Calculated properties

* MnCl3 (space group P-1): r2SCAN+U+rVV10 electron effective mass m_e* at 4° to [111] 3.4 m₀, electron effective mass m_e* at 20° to [111̄] 5.3 m₀